When CF₄ adsorbed on α-quartz SiO₂(0001) with 9.7 × 10¹⁴ geminal silanols per cm² (associative (non-dissociative) adsorption at 0.70 nm⁻²) is calculated with r2SCAN+rVV10 (remark: this method missed its lab check), the adsorption energy (negative if bound) is -0.24 eV.